Calculated properties

When gaseous AlMe2Ph (name: dimethyl(phenyl)aluminium) is calculated with binary-encounter-Bethe (BEB) theory on Hartree-Fock orbitals with an ωB97M-V threshold (remark: this method missed its lab check), the total electron-impact ionization cross section at the peak is 21.6 Å².
When the aqueous cleavage of the Si-Si bond of Si(OH)3-SiF3 (a cluster model of silicon) by HF (3 further explicit waters, etchant at 1 mol/L, associative path) is calculated with ωB97M-V/C-PCM//B3LYP-D4 (remark: this method missed its lab check; in ωB97M-V/SMD it lies below a neighboring minimum, so is no barrier from that side), the Gibbs free energy of TS3 (H transfer) relative to the separated reactants at 25 °C is -0.3 kJ/mol.